Simulation summary

uncovered Mo(110) vs. NH<sub>2</sub>/NH-terminated amorphous Si<sub>3</sub>N<sub>4</sub> (4.3 and 4.3 per nm² respectively), initial uptake of MoCl5 after the inhibitor pinacolborane (100 Pa; a full layer wherever it stays), precursor at 10 Pa by transition-state theory on optB88-vdW//r2SCAN+rVV10 (no better than guessing on published processes) (remark: r2SCAN+rVV10 missed its lab check on sticking probabilities; first steps on ideal surfaces, not a film's selectivity; one patch of a glass that a learned potential made; the slab has a lower form; this approach missed its lab check on selectivity; uptake on Mo(110) is rough; uptake on Si3N4 is rough) -> log10 of the ratio of the uptake rate on Mo(110) to that on Si<sub>3</sub>N<sub>4</sub> at 250 °C 4.1